B2 Ir2 Zn1 (I4/mmm, No. 139), (001) plane strained biaxially by -1.2% by GGA-PBE (remark: without LO-TO splitting) → highest Γ-point phonon frequency 726 cm-1
Ge2 Hf1 Si2 Ti1 (F222, No. 22) by GGA-PBE (remark: without LO-TO splitting) → highest Γ-point phonon frequency 360 cm-1
As1 C1 Cs1 Lu2 (P4mm, No. 99) by PET-OMat-S (machine-learned potential) (remark: without LO-TO splitting) → highest Γ-point phonon frequency 362 cm-1
Ag2 Au1 In3 Sn2 (Pm, No. 6) by SevenNet-l3i5 (machine-learned potential) (remark: without LO-TO splitting) → highest Γ-point phonon frequency 136 cm-1
Ga1 In2 Sb3 (Imm2, No. 44) by PET-MAD-S 1.6 (machine-learned potential) (remark: without LO-TO splitting) → highest Γ-point phonon frequency 203 cm-1
Al2 As1 Ga1 Sb2 (Imm2, No. 44) by r²SCAN (remark: without LO-TO splitting) → highest Γ-point phonon frequency 351 cm-1
Bi2 Ge1 S2 Te2, nanosheet, uniaxial strain of +0.8% in the sheet plane, transverse to the shortest primitive vector by GGA-PBEsol (remark: without LO-TO splitting) → highest Γ-point phonon frequency 237 cm-1
ScCl3 (R-3), +4.5% biaxial strain in the (0001) plane, other dimensions held by PBE+D3(BJ) (remark: without LO-TO splitting) → highest Γ-point phonon frequency 326 cm-1